First-principles data

crystal & symmetry & case & theory & result \\
\hline
orthorhombic ScLaO$_{3}$ & - & -0.8% biaxial strain in the (001) plane & r²SCAN & longest Sc bond length in the first coordination shell 2.106 Å; out-of-plane strain ε$_{⊥}$ for the (001) orientation 0.648 % \\
Ir$_{2}$CoScB$_{2}$ & Cccm & -1% biaxial strain in the (010) plane & r²SCAN & longest Sc bond length in the first coordination shell 3.063 Å; out-of-plane strain ε$_{⊥}$ for the (010) orientation 0.813 % \\
AlIn$_{2}$ScN$_{4}$ & Amm2 & at 8 GPa & r²SCAN & longest Sc bond length in the first coordination shell 2.078 Å; relative change in volume ΔV/V$_{0}$ -4.612 % \\
ScO$_{2}$ & P$\bar{1}$ & +2% uniaxial strain along [001] & r²SCAN & longest Sc bond length in the first coordination shell 2.310 Å; avg. transverse strain ε$_{T}$ -0.649 % \\
Sc3GaN4 & Pmmm & - & r²SCAN & longest Sc bond length in the first coordination shell 2.252 Å \\
Mo$_{5}$Sc & C2/m & at 12 GPa & r²SCAN & longest Sc bond length in the first coordination shell 3.128 Å; relative change in volume ΔV/V$_{0}$ -5.048 % \\
AlSc$_{3}$Si$_{2}$ & Immm & - & r²SCAN & longest Sc bond length in the first coordination shell 3.216 Å \\
wolframite-type ScTaO4 & P2/c & -0.75% biaxial strain in the (010) plane & HSE & longest Sc bond length in the first coordination shell 2.174 Å; out-of-plane strain ε$_{⊥}$ for the (010) orientation 0.750 % \\
GaScN$_{2}$ & Cm & +1% uniaxial strain along [010] & HSE & longest Sc bond length in the first coordination shell 2.188 Å; avg. transverse strain ε$_{T}$ -0.341 % \\
ScSbSe3 & P21/m & -2% uniaxial strain along [100] & r2SCAN+D3(BJ) & longest Sc bond length in the first coordination shell 2.777 Å; avg. transverse strain ε$_{T}$ 0.575 % \\
ScZrY$_{2}$P$_{2}$ & Immm & +0.8% biaxial strain in the (001) plane & r²SCAN & longest Sc bond length in the first coordination shell 2.873 Å; out-of-plane strain ε$_{⊥}$ for the (001) orientation -0.501 % \\
Ga$_{2}$In$_{3}$Sc$_{3}$N$_{8}$ & P2/m & +2.4% biaxial strain in the (010) plane & r²SCAN & longest Sc bond length in the first coordination shell 2.334 Å; out-of-plane strain ε$_{⊥}$ for the (010) orientation -1.276 % \\
Sc$_{4}$PAsBi$_{2}$ & P2/m & at 1 GPa & r²SCAN & longest Sc bond length in the first coordination shell 2.988 Å; relative change in volume ΔV/V$_{0}$ -1.228 % \\
InScN$_{2}$ & Pmmn & -2% uniaxial strain along [001] & r²SCAN & longest Sc bond length in the first coordination shell 2.318 Å; avg. transverse strain ε$_{T}$ 0.481 % \\
GaInSc$_{2}$N$_{4}$ & P2/m & +2.4% biaxial strain in the (001) plane & r²SCAN & longest Sc bond length in the first coordination shell 2.297 Å; out-of-plane strain ε$_{⊥}$ for the (001) orientation -1.065 % \\